Simulation summary

r²SCAN+U predicts that Cu3NaF6 [No. 65] has a formation energy per atom of -1.94 eV atom⁻¹. r²SCAN+rVV10 gives C16H10CrO6S [No. 11] a formation energy per atom of -0.27 eV atom⁻¹. DFT-r2SCAN predicts that RaBePO4F [No. 9] has a formation energy per atom of -3.16 eV atom⁻¹. r²SCAN+rVV10 gives Tm2Te5O13 [No. 2] a formation energy per atom of -1.94 eV atom⁻¹. DFT-r2SCAN gives ZnAg2Mg2 [No. 12] a formation energy per atom of -0.11 eV atom⁻¹. DFT-r2SCAN gives MoVP [No. 62] a formation energy per atom of -0.65 eV atom⁻¹. DFT-r2SCAN gives Mn21Si2C6 [No. 146] a formation energy per atom of 0.01 eV atom⁻¹. DFT-r2SCAN predicts that Co12Pr2P7 [No. 174] has a formation energy per atom of -0.65 eV atom⁻¹. DFT-r2SCAN predicts that Tb5Au2Bi [I4/mcm] has a formation energy per atom of -0.82 eV atom⁻¹. r²SCAN+rVV10 predicts that ZrFeCsSe3 [No. 11] has a formation energy per atom of -1.28 eV atom⁻¹. DFT-r2SCAN predicts that Al4AuPd3 [No. 146] has a formation energy per atom of -0.80 eV atom⁻¹. r²SCAN+U gives Sr2Co2O5 [C2] a formation energy per atom of -2.05 eV atom⁻¹. DFT-r2SCAN predicts that Cu8K3Se6 [No. 12] has a formation energy per atom of -0.56 eV atom⁻¹. r²SCAN+rVV10 predicts that Dy2BaSe4 [No. 62] has a formation energy per atom of -2.32 eV atom⁻¹. DFT-r2SCAN predicts that AuPtPd2 [No. 160] has a formation energy per atom of -0.02 eV atom⁻¹. DFT-r2SCAN predicts that barium cuprate (BaCuO2) [No. 166] has a formation energy per atom of -1.68 eV atom⁻¹. DFT-r2SCAN gives Ir2Mg3La4 [No. 10] a formation energy per atom of -0.47 eV atom⁻¹. DFT-r2SCAN gives GaRhBa [No. 198] a formation energy per atom of -0.59 eV atom⁻¹. r²SCAN+rVV10 gives Sn2InTe4 [No. 122] a formation energy per atom of -0.26 eV atom⁻¹. DFT-r2SCAN gives YLaNa2S4 [No. 10] a formation energy per atom of -2.13 eV atom⁻¹. DFT-r2SCAN gives alamosite (lead metasilicate) a formation energy per atom of -2.37 eV atom⁻¹. In experiments on it, the formation enthalpy is -273.83 kcal/mol, or -2.3749 eV/atom (alamosite). DFT-r2SCAN gives Pu3HgK4O12 [No. 229] a formation energy per atom of -2.32 eV atom⁻¹. r²SCAN+rVV10 gives NiNbSe5 [No. 63] a formation energy per atom of -0.59 eV atom⁻¹. DFT-r2SCAN predicts that BaBO2(OH) [P21/c] has a formation energy per atom of -2.52 eV atom⁻¹.